{"formula": "ZrFe₂Al", "sg": "No. 71", "xc": "PBEsol", "lattice constant a [Å]": 4.226, "lattice constant b [Å]": 4.227, "lattice constant c [Å]": 5.979, "density [g/cm³]": 7.148, "mean distance to the nearest neighbour [Å]": 2.588, "mean distance from Zr to its 8 nearest neighbours [Å]": 2.589}
{"formula": "Mg₂VRh₅B₂", "sg": "No. 127", "case": "tantalum-on-vanadium substitution, 1 in every 4 substituted", "xc": "r2SCAN", "lattice constant a [Å]": 9.421, "lattice constant c [Å]": 2.902, "mean distance from the doped site to its 10 nearest neighbours [Å]": 2.678, "change in volume per atom [%]": 1.334}
{"formula": "In₈P₃As₂Sb₃", "sg": "No. 8", "case": "carbon-on-phosphorus substitution (site 1 of 3), 1 in every 9 substituted", "xc": "r2SCAN", "lattice constant a [Å]": 7.498, "lattice constant b [Å]": 4.335, "lattice constant c [Å]": 28.95, "mean distance from the doped site to its 4 nearest neighbours [Å]": 2.264, "change in volume per atom [%]": -1.937}
{"formula": "Fe3Co4Pd3", "sg": "P3m1", "xc": "PBEsol", "lattice constant a [Å]": 2.608, "lattice constant c [Å]": 20.82}
{"formula": "BaPt₄Si₄", "case": "(100) thin film, roughly 13 angstroms thick, using the ordered phase's crystallographic axes", "xc": "PBEsol", "lattice constant a [Å]": 4.600, "lattice constant b [Å]": 8.439, "mean distance to the nearest neighbour [Å]": 2.469, "height between the outermost atoms [Å]": 11.18}
{"formula": "Ba3In2As4", "sg": "C2/m", "xc": "r2SCAN", "lattice constant a [Å]": 15.08, "lattice constant b [Å]": 4.480, "lattice constant c [Å]": 10.28, "density [g/cm³]": 5.436, "mean distance to the nearest neighbour [Å]": 2.846, "β of the conventional cell [°]": 124.1}
{"formula": "InAl₇P₂As₆", "sg": "No. 160", "case": "silicon-on-phosphorus substitution (next to 3 Al and 1 In), 1 in every 6 substituted", "xc": "r2SCAN", "lattice constant a [Å]": 4.025, "lattice constant c [Å]": 78.77, "mean distance from the doped site to its 4 nearest neighbours [Å]": 2.479, "change in volume per atom [%]": 0.480}
{"formula": "TaMo₃S₇Se", "sg": "No. 156", "case": "arsenic-on-selenium substitution, 1 in every 4 substituted", "xc": "r2SCAN+D3(BJ)", "lattice constant a [Å]": 3.228, "lattice constant c [Å]": 24.64, "mean distance from the doped site to its 3 nearest neighbours [Å]": 2.534, "change in volume per atom [%]": -0.322}
{"formula": "YCu3O4", "sg": "Pm-3n", "xc": "r2SCAN", "lattice constant a [Å]": 5.591}
{"formula": "Al₅NAs₄", "sg": "No. 8", "xc": "r2SCAN", "lattice constant a [Å]": 12.69, "lattice constant b [Å]": 3.840, "lattice constant c [Å]": 9.388}
{"formula": "hexagonal zinc telluride", "sg": "No. 186", "case": "nickel-on-zinc substitution, 1 in every 18 substituted", "xc": "r2SCAN", "lattice constant a [Å]": 4.305, "lattice constant c [Å]": 7.074, "mean distance from the doped site to its 4 nearest neighbours [Å]": 2.567, "change in volume per atom [%]": -0.730}
{"formula": "La₃ZnIn₂", "sg": "No. 164", "xc": "r2SCAN", "lattice constant a [Å]": 5.525, "lattice constant c [Å]": 13.53, "density [g/cm³]": 6.607, "mean distance to the nearest neighbour [Å]": 3.338, "shortest distance between two atoms [Å]": 3.309}